Calculated properties

## Al diffusion along the coincidence interface of Ru(0001) with O-terminated α-quartz SiO2(0001), commensurate 13:4 interface supercell, rotated 13.9°, SiO2 strained -0.9%/-0.9%
r²SCAN results
remark: this method missed its lab check; an idealized interface
energy of substitutional Al relative to the lowest-energy Al configuration there: 1.44 eV
energy of the Al interstitial/interstitialcy relative to the lowest-energy Al configuration there: 0.00 eV

## a 6-layer stack of BN in Ab Bc Ab Ca Bc Ca stacking, sites lettered from the bottom, anions in capitals
HSE06 on r2SCAN+rVV10 geometries results
remark: not checked against measurements
CBM weight on layer 5 from the bottom: 5 %
CBM weight on layer 6 from the bottom: 1 %

## A-type La2O3, cobalt interstitial migration, path: the lowest for long-range travel within one plane, charge +1
PBEsol results
remark: the supercell may bias an open shell's anisotropy; not checked against measurements
strain derivative of the migration barrier for biaxial strain in the (001) plane (tensile positive): -84 meV/%
lowest (signed) strain coefficient of the migration energy among orientations, under uniaxial tension along [100]: -40 meV/%
max. dE_m/dε over orientations (uniaxial stress ∥ [100], tensile ε > 0): 28 meV/%

## V_Si near the interface of HfO2 over SiO2 on Si(110), 4.4 Å into the Si from interface 4, the lower (110) face of Si against SiO2, at a site bonded to 4 Si
HSE06 results
remark: one site in one model
net spin magnetic moment in charge state +1: 1 μB
shortest Si···Si separation across the vacancy, charge state +1: 2.83 Å
peak single-atom spin from Hirshfeld population analysis, on Si, in the +1 charge state: 0.56 μB

## amorphous indium zinc oxide with an atomic In:Zn ratio of 2:1, Zn atom (bonded to 5 O at 1.98 to 2.12 Å), pristine structure from quench run 5
HSE06 on r2SCAN geometries results
remark: such values missed their lab check; a learned potential made the glass
C_Q(⁶⁷Zn): 8.3 MHz

## cyclo[CCH2CH2CHCHCH2CH2CH]* → cyclo[CCH2CHCHCHCH2CH2CH]* + H* on Al/Cu-terminated θ-CuAl2(101)
rev-vdW-DF2 results
remark: this method missed its lab check
activation energy from the adsorbed reactant: 0.91 eV

## alpha-quartz SiO2 (P3_221, no. 154), V_{O}-V_{O} associate, total magnetic moment 1 μB for q = +1 and 0 μB for q = 0, metastable configuration at q = +1
HSE06 results
remark: one charge is never the lowest (negative U); the carrier changes its orbital on the way; such barriers missed their lab check, and real ones can be far lower
Marcus barrier for valence-band hole capture by the 0 charge state: 0.01 eV

## zinc-blende GaAs, Ru_{i}, net spin moment: 1 μB for charge +1, 2 μB for charge 0
DD-r2SCAN results
total mass-weighted distortion ΔQ (+1/0): 2.91 amu^½ Å
largest single-atom relaxation between charge states +1 and 0: 0.09 Å

## hexagonal GaN, Ru_{Ga}, Q = +2, S = 1/2, point group ~Cs
HSE06 results
N↑ − N↓ summed over all Ga atoms: 0.07 electrons
N↑ − N↓ summed over all N atoms: 0.28 electrons
N↑ − N↓ summed over all Ru atoms: 0.65 electrons

## O vacancy holding two H in amorphous In-Ga-Zn oxide (In:Ga:Zn = 1:1:2), per-site values, averaged
r2SCAN + transition-state theory results
remark: a learned potential made the glass; not checked against measurements; in r2SCAN it would probably ionise first at some sites
log10 of the lowest-barrier hop rate per second, two H on metals → H2, charge 0, 100 °C: -0.6
log10 of the lowest-barrier hop rate per second, two H on metals → H2, charge 0, 250 °C: 3.4

## shorted capacitor of tetragonal (P42/nmc) Hf0.5Zr0.5O2 (100) between RuAl(110) electrodes, 8 cation planes thick, ordered alloy, clamped to the polar phase's lattice, pseudocubic indices, fourfold axis in the plane along the polar phase's long axis, CsCl-type RuAl strained to fit the film, abrupt single-domain model
r2SCAN+rVV10 results
remark: not checked against measurements
E(capacitor) − E(same capacitor, polar film): 58 meV per formula unit
interfacial and field component of the energy relative to the capacitor with a polar film: -0.05 J/m2

## Ge(110) whose top-layer Ge atoms each carry one F, etch step (*Ge)(*GeF)2GeF + NH3(g) → (*Ge)(*GeF)2Ge(NH2) + HF(g) (NH3 replacing F), 1.36 nm² supercell
ωB97M-V//r2SCAN+rVV10 results
remark: r2SCAN+rVV10 missed its lab check on barriers
activation energy from the adsorbed state: 0.69 eV
transition-state energy relative to the separated reactants: -0.23 eV
reverse activation energy from an intermediate: 0.29 eV
maximum energy climb along the path through desorption, from any state to a later one: 1.01 eV

## lone Co adatom on the Ta-alloyed Cu(100) surface, with Ta in 25% of top-layer sites
r2SCAN+rVV10 results
remark: the adatom is metastable, as it's lower once it enters or rearranges the surface; the adatom is partly embedded, or the surface buckles under it; the added element's arrangement is assumed
place-exchange energy with a surface atom: -0.185 eV

## polar orthorhombic (Pca21) Hf0.5Zr0.5O2 with Sr on 6.25% of the cation sites and compensating vacancies on 3.12% of the O sites, epitaxially strained to the (001) plane of the polar phase at 0% biaxial strain, in its own lowest-energy orientation, single Hf15Zr15Sr2O62 SQS
r²SCAN results
remark: not checked against measurements
shortest pseudocubic lattice parameter: 5.058 Å
pseudocubic lattice parameter bpc, with apc ≤ bpc ≤ cpc: 5.128 Å
longest pseudocubic lattice constant: 5.290 Å

## Cu_Ta in a-Ru37Ta37N26, mean across local environments, one per site
RPBE on r2SCAN geometries results
remark: not checked against measurements; a learned potential made the glass; only 1 site gave a value; sites were chosen for an easy hop of the host's atom
Eb(solute–V_Ta), neighbouring pair, positive for attraction: -0.43 eV
Ea(vacancy hop) − Ea(Ta self-hop), from barrier difference minus vacancy binding: -0.59 eV

## gaseous Zr(MeCp)2Me, name: methylbis(methylcyclopentadienyl)zirconium
G0W0@ωB97X-D3(BJ)//ωB97X-D3(BJ) results
remark: not checked against measurements
binding energy of occupied level 7 counted down from the HOMO, degenerate levels counted once: 12.7 eV
binding energy of occupied level 8 counted down from the HOMO, degenerate levels counted once: 13.2 eV
binding energy of occupied level 9 counted down from the HOMO, degenerate levels counted once: 13.3 eV
binding energy of occupied level 10 counted down from the HOMO, degenerate levels counted once: 13.6 eV
binding energy of occupied level 11 counted down from the HOMO, degenerate levels counted once: 14.5 eV
binding energy of occupied level 12 counted down from the HOMO, degenerate levels counted once: 14.5 eV